V2ReOsO8 in P21/m | DFT-r2SCAN | largest local spin magnetic moment μ_spin: 1.630 μ_B
Pb2MnO4 in Fmmm | DFT-PBEsol | largest local spin magnetic moment μ_spin: 2.500 μ_B
AgFeSiO4 in Pnma | PBE+U | largest local spin magnetic moment μ_spin: 4.300 μ_B
SrGd2Ta2O9 in Cmc21 | PBE+U | largest local spin magnetic moment μ_spin: 6.840 μ_B
HfMoTi2O8 in C222 | DFT-PBEsol (remark: doubtful) | largest local spin magnetic moment μ_spin: 1.241 μ_B
tetragonal BiFeO3 | vdW-DF-C09 | largest local spin magnetic moment μ_spin: 3.730 μ_B [measured: BiFeO3 (R3c): ordered moment = 3.8 μB (for Fe, approximate)]
La2FeScO6 in P4/mmm | DFT-PBE (remark: doubtful) | largest local spin magnetic moment μ_spin: 2.209 μ_B
Sr2RuTiO6 in P4/mmm, +0.8% biaxial strain in the (001) plane | DFT (LDA) (remark: doubtful) | largest local spin magnetic moment μ_spin: 0.068 μ_B
NaCuV2O6 in C2/c | PBE+U | largest local spin magnetic moment μ_spin: 0.000 μ_B
Fe2Cr3CoO8 in Cm | PBE+U | largest local spin magnetic moment μ_spin: 4.240 μ_B
Ag2NiGe2O6 in Fdd2 | DFT-r2SCAN | largest local spin magnetic moment μ_spin: 1.650 μ_B
HfMoTiO6 in P3m1 | DFT (LDA) (remark: doubtful) | largest local spin magnetic moment μ_spin: 1.043 μ_B